DFT results

gas-phase reaction cyclo[C(C(CH2)(CH3))CHCHC(CH3)CHCH] → cyclo[C(C(CH2)2)CHCHC(CH3)CHCH] + H | r2SCAN-D4//PBE0-D3(BJ) | ΔH_298K of reaction 343.8 kJ mol⁻¹
Zn substitutional at the Sn site of freestanding single-layer 1T-SnS2 | dielectric-dependent range-separated hybrid r2SCAN (remark: the same atoms are lower as another defect; one charge is never the lowest in HSE06 (negative U); an unsure charge correction; such values missed their lab check) | transition level ε(2+/+) measured from the VBM 1.20 eV | transition level ε(2+/+) measured down from the CBM 2.38 eV | absolute (+2/+1) transition level (vacuum level = 0) -6.83 eV
two-atom system of uncharged Ni and Rb in free space, lowest-lying state found, measured from the free-atom dissociation limit | scalar-relativistic LDA (remark: not checked against measurements) | two-body interaction energy at 2 Å separation -1.362 eV | two-body interaction energy at 2.2 Å separation -1.578 eV | two-body interaction energy at 2.4 Å separation -1.790 eV
clean (010) face of orthorhombic NiSi (Pnma, shortest axis b), O atom (bonded to O, and to Si of the surface; one of 2 alike) of intact adsorbed O2, surface concentration Γ = 0.89 nm⁻² | r2SCAN on r2SCAN+rVV10 geometries (remark: the thin slab distorts; the surface is metastable, as it has a lower form; at best metastable, as a reacted form is lower) | ground-state q_Bader(O) -0.83 e | final-state partial charge on O from Bader analysis, including the charge of the core hole -0.60 e | adsorbate Bader electron gain in the core-hole state (overstates charge transfer) 0.81 | range (max − min) of O 1s shifts over like atoms in the initial-state approximation 0.15 eV
interstitial H in amorphous In-Ga-Zn oxide (In:Ga:Zn = 1:2:1), charge -1, as a hydroxyl whose O is bonded to In at 2.06 Å, In at 2.17 Å, with the next O 1.76 Å from H | r²SCAN (remark: a learned potential made the glass; this method's wavenumbers just missed their lab check) | O-H stretching vibration wavenumber without anharmonic correction 3306 cm^-1 | oxygen–hydrogen bond length 0.985 angstrom | H Bader charge 0.60 e
clean Mo(110) surface, trimethylindium adsorbed on a full inhibitor layer of aniline (bound by aniline → C6H6N* + ½ H2; 2.6 per nm²), less one molecule per cell,, in-plane cell area 1.54 nm², pressure of the gas 10 Pa | transition-state theory on optB88-vdW//r2SCAN+rVV10 (remark: not checked against measurements; with estimated vibrations) | lg θeq for molecular adsorption at 250 °C, with no reactions considered 0.0
hydroxylated monoclinic ZrO2(-111) surface (4.5 bridging OH/nm²), surface Zr atom (bonded to 6 O, and to C of the adsorbate; 1.6 Å below the adsorbate-free surface's top heavy atom) beside the adsorbed product of the step OH* + aniline → NHPh* + H2O, surface concentration Γ = 0.75 nm⁻² | r2SCAN+rVV10 (remark: the product may have lower forms) | shortest Zr–O bond length 2.01 angstrom | d_max(Zr–O) 2.29 angstrom | Zr–C(ads) bond length 2.82 angstrom
amorphous SiO2 with 4.1 OH per nm², reaction [CH3O3S]* + Hf(NMe2)4 → NMe2* + [CH3O3S]Hf(NMe2)3 (Hf(NMe2)4 = tetrakis(dimethylamido)hafnium) at a full inhibitor layer of methanesulfonic acid (bound by MeSO3H + OH* → CH3SO3* + H2O; 3.4 per nm²), less one molecule per cell,, 1.45 nm² cell, gas at 10 Pa | transition-state theory on ωB97M-V//r2SCAN+rVV10 (remark: not checked against measurements; a higher saddle may lie on the way; an unconfirmed saddle; one patch of a glass that a learned potential made; the separated products may be too high; the slab has a lower form; with estimated vibrations) | log10 of the net rate per site in s⁻¹ at 150 °C, ignoring competing reactions 2.8 | log10 of the net rate per site in s⁻¹ at 250 °C, ignoring competing reactions 1.4 | log10 of the net rate per site in s⁻¹ at 350 °C, ignoring competing reactions 0.4
bare Ru(0001), bis(ethylcyclopentadienyl)ruthenium adsorbed on a full inhibitor layer of 1,3-dimethylimidazol-2-ylidene (bound by IMe → C5H7N2* + ½ H2; 3.8 per nm²), less one molecule per cell,, 1.57 nm² cell, gas at 10 Pa | transition-state theory on rev-vdW-DF2//r2SCAN+rVV10 (remark: not checked against measurements; with estimated vibrations) | lg θeq for molecular adsorption at 250 °C, with no reactions considered -7.0
two-atom system of uncharged Sn and Os in free space, lowest of the calculated electronic states | scalar-relativistic r2SCAN | HOMO energy at 0.4 Å -4.92 eV | HOMO energy at 0.45 Å -5.34 eV | HOMO energy at 0.5 Å -3.88 eV | HOMO energy at 0.6 Å -5.98 eV | HOMO energy at 0.7 Å -5.64 eV | HOMO energy at 0.8 Å -5.68 eV
dissociative (e,2e) ionization of gas-phase Fe(CO)5 to CO⁺ and neutral Fe(CO)4 | r2SCAN-D4//ωB97X-D3(BJ) (remark: the double hybrid and the other functionals disagree; a ground state's spin is unsure) | Eth (thermochemical, 0 K) 15.70 eV
amorphous MoO3 with 4.1 OH per nm² (a model of molybdenum's native oxide) versus amorphous Si3N4 with 4.3 NH2 and 4.3 NH per nm², initial uptake of bis(acetylacetonato)dioxomolybdenum with no inhibitor, at 10 Pa precursor | transition-state theory on optB88-vdW//r2SCAN+rVV10 (no better than guessing on published processes) (remark: r2SCAN+rVV10 missed its lab check on sticking probabilities; first steps on ideal surfaces, not a film's selectivity; one patch of a glass that a learned potential made; the slab has a lower form; this approach missed its lab check on selectivity; uptake on Si3N4 may be too low; uptake on oxidised Mo is rough) | log10(rate on oxidised Mo / rate on Si3N4) at 150 °C 0.1
Pca2₁ HfO2 with 6.25% Sc on cation sites, compensated by vacancies on 1.56% of O sites, (111) film, +3% biaxial strain, one Hf30Sc2O63 SQS | r2SCAN+rVV10 | ⟨Z*⟩ of Sc 3.90 e | ⟨Z*⟩ of Hf 5.17 e | ⟨Z*⟩ of O -2.59 e
reaction Zr(cyclo[CCHCHCHCH])* → Zr* + cyclo[CCHCHCHCH]* on Si-terminated ZrSi2(021) (axes c < a < b) | RPBE//rev-vdW-DF2 | transition-state energy relative to the adsorbed reactant 2.18 eV
first transition state in the aqueous cleavage of the Zn-O bond of Zn(OH)(H2O)2-OZn(OH)(H2O)2 (a cluster model of an oxide of In, Ga, Zn or Sn, such as IGZO or ITO) by HO2⁻ (keeping its O-O bond), 3 further explicit waters, etchant at 1 mol/L, a path on which the metal first binds the new group; at this point: Zn-O forms and H transfer | ωB97M-V/SMD//B3LYP-D4 | bond order (Wiberg) of the Zn–O linkage to the departing fragment 0.14 | q_IAO(central Zn) 1.53 e | IAO atomic charge on the departing O atom -1.11 e | Wiberg bond order (WBO) of the forming zinc–oxygen bond 0.07
interstitial oxygen in amorphous indium gallium oxide (In:Ga = 2:1), site relaxing to a peroxide at q = 0, first O: d(O–In) = 2.26, 2.35 Å, second O: d(O–Ga) = 1.93 Å, d(O–In) = 2.21, 2.40 Å | r²SCAN (remark: a learned potential made the glass; not checked against measurements, and a related check on crystals missed; a single hole may be bound too weakly; one site in one model; includes a lasting rearrangement of the glass) | effective U parameter (correlation energy) 0.00 eV